DFT results

- w-aluminium nitride, Y_{Al}–Be_{Al}, charge -1, atom: Be with 4 N at 1.74 to 2.03 Å, part of the defect: PBEsol ΔSCF on r²SCAN geometries (remark: such values missed their lab check, which had only other elements) core-level Be 1s binding-energy shift (relative to Be on Al's site at charge -1) -0.04 eV
- carborundum (SiC) (F4̄3m), stretched equally in all directions within (100), thickness unconstrained: DFT-r2SCAN mean in-plane true stress (at 0.8% biaxial strain) 3.60 GPa, mean in-plane true stress (at 2% biaxial strain) 8.64 GPa, mean in-plane true stress (at 4% biaxial strain) 16.2 GPa, mean in-plane true stress (at 6% biaxial strain) 22.8 GPa, mean in-plane true stress (at 8% biaxial strain) 28.6 GPa, mean in-plane true stress (at 10% biaxial strain) 33.7 GPa
- amorphous GaZnO_x (Ga/Zn = 5/1), O atom (bonded to 3 Ga and 1 Zn; 3.99 Å from the defect) at an O vacancy holding two H (charge +2; as one H on metal and a hydroxyl; the missing O was bonded to 2 Ga and 1 Zn; nearest metals Ga at 1.8 Å, Ga at 2.1 Å, Zn at 2.5 Å, Ga at 2.9 Å and Ga at 3.1 Å): DFT-r2SCAN (remark: such values missed their lab check; a learned potential made the glass) quadrupole coupling C_Q of ¹⁷O -2.53 MHz, field-gradient asymmetry η 0.81
- interstitial O near the interface of monoclinic HfO2(001) on amorphous SiO2, 6.3 Å into the monoclinic HfO2 from interface 1, bonded to 3 Hf + 1 O at charge +2, bonded to 3 Hf at charge -2: DFT-HSE06 (remark: one site in one model; shallow levels aren't counted; the defect moves or rebonds away from this site; its depth differs with its charge) stable charge with the Fermi level at the VBM of monoclinic HfO2 2 e, stable charge with the Fermi level at the CBM of monoclinic HfO2 -2 e
- amorphous In-Ga-Zn-O (In:Ga:Zn = 2:3:1), O atom (of a hydroxyl; neighbours In at 2.14 Å (which has 5 O), In at 2.37 Å (6 O), In at 2.43 Å (5 O); H at 0.986 Å; 0.99 Å from the defect) at interstitial H (charge +1; as a hydroxyl; nearest metals In at 2.5 Å, In at 2.6 Å, In at 2.8 Å, In at 2.9 Å and Ga at 3.1 Å), broadening = 1 eV, energy calibrated to expt. ZnO peak: r²SCAN with a full core hole (remark: not checked against measurements; a learned potential made the glass) peak cross-section of the O K-edge absorption (1st of 3 peaks) 0.84 Mb, peak cross-section of the O K-edge absorption (2nd of 3 peaks) 1.55 Mb, peak cross-section of the O K-edge absorption (3rd of 3 peaks) 0.69 Mb
- silicon (100) surface in the 2×1 reconstruction with one hydrogen atom at each end of every dimer, etch step (*O)(*Si)(*SiH)SiH + HCl(g) → (*O)(*SiH)SiHCl + *SiH (HCl breaking the Si-Si back bond; O inserted in one of its back bonds), periodic slab with a lateral area of 1.18 nm²: rev-vdW-DF2//r²SCAN+rVV10 (remark: r2SCAN+rVV10 missed its lab check on barriers) activation barrier (from the adsorbed state) 1.49 eV
- hfac (hexafluoroacetylacetonate) H-loss step Ir(hfac)(CO)₂* → Ir(CF₃C(O)CC(CF₃)O)(CO)₂* + H* on Ir(111) precovered with 4.3 C₂H₅ per nm², 1.61 nm² cell, hfac: hexafluoroacetylacetonate: harmonic transition-state theory on rev-vdW-DF2 (remark: this method missed its lab check on clean surfaces' barriers; the barrier may be too high, as the path starts above the reactants' lowest state; may be too fast, as any rise to the separated fragments isn't counted) log10 of the forward rate constant in s⁻¹ (200 °C) -1.8, log10 of the forward rate constant in s⁻¹ (300 °C) 0.8, log10 of the forward rate constant in s⁻¹ (400 °C) 2.6
- (111)-oriented bixbyite Y₂O₃ with a clean surface, reaction Y* + CF3COOH(g) → Y(CF3COO)* + H* (on O) at a top Y atom (originally bonded to 5 O), lateral cell area of 1.94 nm²: ωB97M-V//r²SCAN+rVV10 (remark: not checked against measurements; a state may be metastable) reaction energy of the ligand's uptake -3.21 eV